Computed values

Crystal  Symmetry  Functional  Elastic shear modulus [GPa]  Elastic modulus (E) [GPa]  lab value
Fe3O2F4  P42/mnm  r²SCAN  56.6  151  -
Ni2MnTe2  P-3m1  r²SCAN  26  70  -
chalcopyrite AlCuS2  -  r²SCAN+rVV10  38  100  -
RuScGdLa2I5  No. 1  r²SCAN  12  29  -
Mn4GeSe2  No. 12  r²SCAN  17  42  -
TiMnCo4Ge2  I41/amd  r²SCAN  106  272  -
Hf2Nb2Mn6GaAl  R3m  r²SCAN  97  222  -
Bi  No. 166  r²SCAN+rVV10  9  26  Bi (rhombohedral, R-3m): shear modulus 12.411 GPa, Young's modulus 32 GPa
V8AlN9  No. 166  r²SCAN  274.2  651  -
Cu2CdMnAs2O8  No. 12  r²SCAN+U  40  109  -
MnAl3  I4/mmm  r²SCAN  73  168  -
V2CN  No. 194  r²SCAN  206  511  -
Ga5Rh2Co2Li2  No. 63  GGA-PBEsol  50  133  -
CdFe4V2O12  Cmce  r²SCAN+U  40  109  -
GeO2  Pa-3  r²SCAN  171  426  GeO2 (amorphous): Young's modulus 43 GPa; GeO2 (rutile structure, P42/mnm): shear modulus 150.8 GPa (298 K, isotropic average)
Sr2MoO4  Cmce  r²SCAN+U  54  143  -